PBEsol on HSE06 geometries gives a Br dopant on an O site (Br_O) in monoclinic HfO2 in P21/c (charge 0, spin 1/2, on the O site with 3 Hf at a mean 2.08 Å, about C1 symmetry, nucleus: Hf with 7 O at 2.04 to 2.23 Å, 3.24 Å from the atom with the most spin) a net unpaired spin inside the atomic Voronoi polyhedron of 0.043 electrons.